First-principles data

Calculations on Ti₃MoAl₈ intermetallic (Imm2, orthorhombic) with DFT-r2SCAN yield a lattice constant a of 3.911 angstrom, a b of 3.934 angstrom and a c of 24.15 angstrom.
Calculations on SnSi₇Ge₃C₅ (Cm, monoclinic) with DFT-PBE yield an E_f of 0.46 eV/atom.